Q: What does DFT-PBEsol give for Sr₅Pt₂Sn in #140?
A: The density of states N(E) averaged over approximately E_F ± 0.4 eV is 0.548 states/eV per atom, the G_Hill is 17.41 GPa, the aggregate Young's modulus Y (VRH) is 44.88 GPa, the elastic modulus C11 is 56.24 GPa, the elastic modulus C12 is 32.19 GPa and the elastic modulus C13 is 24.70 GPa.

Task: estimate the DFT-PBEsol result for CaPbY₄O₈ in #216.
Answer: static dielectric constant κ 14.3

Q: What does GLLB-SC give for ordered NaTaSe₁.₅S₀.₅ in #156?
A: The calculated E_g is 1.11 eV.

Task: estimate the RPA@PBEsol result for Ti3PtO in Pm-3m (remark: doubtful: it includes the strain energy of another functional's geometry).
Answer: ΔH_f -1.54 eV/atom

Task: estimate the EAM (force field) result for Co₅Cu₇ in #65.
Answer: lowest optical-branch frequency at the BZ center (negative for an imaginary mode) 79.70 cm^-1

Q: What does optB86b-vdW+SOC give for MnFe5Al4 in P4/mmm?
A: The calculated E_g is 0.00 eV.

Q: What does HSE06+D3 give for C₇BrF₄N in #33 (under 3 GPa)?
A: The calculated E_g is 4.05 eV.

Task: estimate the vdW-DF-C09 result for La₃CuN₃ in #123.
Answer: volume 17.4 Å3/atom

Task: estimate the DFT-PBEsol result for Na₅CuO₂Te in #123.
Answer: calculated E_g 1.39 eV

Task: estimate the DFT-PBEsol result for TaTiSi₄ in #13.
Answer: volume 14.0 Å3/atom

Task: estimate the DFT-PBEsol result for Mn₂Fe₃Pt₃ in #160 (under 12 GPa) (remark: doubtful: the cells may be in different spin or electronic states, so their differences needn't come from the stated change).
Answer: density of states N(E) averaged over approximately E_F ± 0.4 eV 1.124 states/eV per atom and largest local spin magnetic moment μ_spin 2.678 μ_B

Q: What does r²SCAN+rVV10 give for NiZn2Cu4 in R3m?
A: The density of states N(E) averaged over approximately E_F ± 0.2 eV is 0.421 states/eV per atom.